Q: What does harmonic transition-state theory on rev-vdW-DF2 give for the reaction N(CH3)2* + HCOOH* → HN(CH3)2* + HCOO* on Mo(321) (remark: this method missed its lab check on barriers)?
A: The log₁₀(k$_1$/s⁻¹), forward step, per site with θ = 1 for each adsorbed reactant, T = 200 °C is 2.9, the log₁₀(k$_1$/s⁻¹), forward step, per site with θ = 1 for each adsorbed reactant, T = 300 °C is 4.5, the log₁₀(k$_1$/s⁻¹), forward step, per site with θ = 1 for each adsorbed reactant, T = 400 °C is 5.6 and the log10 of the reverse rate constant in s⁻¹ at 300 °C, per site at unit coverages is 2.6.

Q: What does PBEsol give for rhodium–aluminum divacancy in rhodium aluminide in #221 (remark: the same calculation in r2SCAN missed its lab check on diffusion in compounds)?
A: The effective defect formation energy in the stoichiometric compound at 300 °C is 2.08 eV.

Q: What does r2SCAN-D4//ωB97X-D3(BJ) give for the gas-phase protolysis Zn(C2H5)2 + CH3CH(CH3)OH → Zn(CH3CH(CH3)O)(C2H5) + C2H6?
A: The enthalpy of reaction at 298 K is -84.7 kJ/mol.

Q: What does PBEsol ΔSCF on r2SCAN+rVV10 geometries give for a surface O atom (bonded to 2 H and Hf; donating an H bond to Br, donating an H bond to O; 0.1 Å below the adsorbate-free surface's top heavy atom) beside reacted HBr (split into Br (with no bond to the surface) and H (on O)) on HfO$_2$ (amorphous, 6.7 surface OH per nm²) (surface coverage 0.84 nm⁻²) (remark: its lab check passed, but had no case like this; one small patch, and a learned potential made the glass; other products may be lower)?
A: The O 1s core-electron binding energy (CEBE) from the adsorbate-free substrate's vacuum level on a scale anchored to one measured line is 537.40 eV and the O 1s core-level shift with respect to the substrate line is 2.89 eV.

Q: What does PBEsol + transition-state theory with r2SCAN vibrations give for vanadium-on-aluminum-site plus aluminum monovacancy pair in vanadium trialuminide in #139 (TiAl3 prototype, Pearson symbol tI8) (remark: the same calculation in r2SCAN missed its lab check on diffusion in compounds; uses lower magnetic states in which it wasn't relaxed)?
A: The base-10 logarithm of the c-axis defect diffusivity in cm²/s at 300 °C is -13.0.

Q: What does ωB97X-D3(BJ) give for gaseous WCl3 (name: tungsten trichloride)?
A: The harmonic normal-mode frequency no. 1 of 6 counted from the lowest is 73 cm⁻¹, the harmonic normal-mode frequency no. 2 of 6 counted from the lowest is 98 cm⁻¹, the harmonic normal-mode frequency no. 3 of 6 counted from the lowest is 98 cm⁻¹, the harmonic normal-mode frequency no. 4 of 6 counted from the lowest is 406 cm⁻¹, the harmonic normal-mode frequency no. 5 of 6 counted from the lowest is 428 cm⁻¹ and the harmonic normal-mode frequency no. 6 of 6 counted from the lowest is 428 cm⁻¹.

Task: estimate the ωB97X-D3(BJ) result for gaseous CoOI⁺ (quartet, rearranged, cation of: iodooxocobalt).
Answer: net atomic charge of cobalt in the Hirshfeld scheme 0.81 e, net atomic charge of oxygen in the Hirshfeld scheme -0.25 e, net atomic charge of iodine in the Hirshfeld scheme 0.44 e, Hirshfeld atomic spin population of cobalt 2.50, Hirshfeld atomic spin population of oxygen 0.27 and Hirshfeld atomic spin population of iodine 0.23

Task: estimate the B2GP-PLYP-D3(BJ)//ωB97X-D3(BJ) result for gaseous AlH(OH)2 (name: hydridodihydroxoaluminium) (remark: not checked against measurements; an electronic state is unsure).
Answer: VIE 12.14 eV

Q: What does HSE06 ΔSCF on r2SCAN+rVV10 geometries give for a Cl atom (bonded to Si) of intact adsorbed SiMe2Cl2 on bare Si(100) p(2×2) surface with tilted dimers (surface coverage 0.85 nm⁻²) (remark: not checked against measurements; at best metastable, as a reacted form is lower)?
A: The core-level Cl 2p3/2 binding-energy shift (relative to Cl bonded to Si in gaseous SiMe2Cl2) is -0.11 eV.

Task: estimate the PBE0-D3(BJ)//ωB97X-D3(BJ) result for Cl⁻ formation from gaseous SiHFClBr by electron-induced ion-pair dissociation, leaving SiHFBr⁺ (remark: not checked against measurements).
Answer: thermodynamic threshold (T = 0 K) 9.21 eV

Q: What does CCSD(T)//ωB97X-D3(BJ) give for the gas-phase ion-pair formation e⁻ + InMe2(PH3) → InMe2⁻ + PH3⁺ + e⁻ (remark: not checked against measurements)?
A: The thermodynamic threshold (T = 0 K) is 8.72 eV.

Q: What does HSE06 + Boltzmann transport with a constant relaxation time give for Fe3C-type Pd$_3$Si (r2SCAN-relaxed structure, c < a < b) (remark: the same calculation in r2SCAN missed its lab check on Hall coefficients for a constant mean free path)?
A: The weak-field ordinary Hall coefficient at 295 K with the magnetic field along the a axis is 11.6 ×10⁻¹⁰ m³/C, the ordinary R$_H$ (B ∥ b, B → 0, 295 K) is -10.9 ×10⁻¹⁰ m³/C, the weak-field ordinary Hall constant at 295 K for a c-axis field (positive if hole-like) is 7.83 ×10⁻¹⁰ m³/C and the direction-averaged ordinary low-field Hall coefficient R$_H$ at 295 K (negative for electrons) is 2.85 ×10⁻¹⁰ m³/C.

Task: estimate the ωB97M-V//ωB97X-D3(BJ) result for gaseous MoF2Cl2 (name: dichlorodifluoromolybdenum).
Answer: cation relaxation energy (E$_{relaxed}$ − E$_{neutral}$ geometry) -0.38 eV and anion energy change on optimisation from the neutral molecule's geometry -1.09 eV

Task: estimate the TASK result for an O vacancy near the interface of HfO2/SiO2 on Si(001) (0.1 Å into the amorphous HfO2 from interface 2, the first interface of SiO2 with HfO2, at a site bonded to 2 Hf + 1 Si) (remark: one site in one model; one charge is only metastable; the glass itself may hold the carrier; a nearby site is lower; a lower state of another sort isn't counted; the defect moves or rebonds away from this site; not converged with the cell's size; the same calculation in HSE06 missed its lab check).
Answer: (+1/0) charge transition level above the Si VBM -0.55 eV

Task: estimate the r2SCAN on r2SCAN+rVV10 geometries result for a C atom (in CH3AlCl; bonded to 3 H and Al) of reacted AlMe2Cl (split into CH3AlCl (on O) and CH3 (on O)) on pristine surface of amorphous InGaZnO$_4$ (surface coverage 0.86 nm⁻²) (remark: one small patch, and a learned potential made the glass; other products may be lower).
Answer: initial-state Bader charge of C (no core hole) -0.72 e, C Bader charge (core-hole state, incl. hole charge) -1.35 e and adsorbate's uptake of Bader electrons in response to core ionisation (overstates the charge transfer) 0.09

Task: estimate the DD-RSH-CAM result for cadmium-site indium in hexagonal cadmium selenide (remark: this method missed its lab check).
Answer: q$_{max}$ (stable charge states) 1 e and lowest stable charge state q 0.00 e